{"formula": "scandium monoantimonide (ScSb)", "case": "thin (001)-oriented layer, thickness: approx. 12 Å", "xc": "PW91", "density of states within about 0.2 eV of the Fermi level [states/eV per atom]": 0.170}
{"formula": "GeSi5", "sg": "P3m1", "case": "(11-20) surface, 3.9 Å film, hydrogen-capped", "xc": "optB88-vdW", "electron affinity [eV]": 3.07}
{"formula": "monoclinic caustic soda", "case": "N incorporated on the O sublattice (NO), 1-in-8 replacement", "xc": "DFT-LDA", "net spin moment of the cell [μB]": 1, "largest spin moment on one atom [μB]": 0.558}
{"formula": "HfTiNbN3", "sg": "Imm2", "case": "(010) surface, 8.7 Å film", "xc": "DFT (PBEsol)", "work function [eV]": 2.70}